Computed values

crystal & space group & method & interband ε2 (3 eV) & interband ε2 (5 eV) \\
\hline
Sr-Ca-Pt-Ag compound SrCaPtAg & Amm2 & r²SCAN & 8.1 & 3.5 \\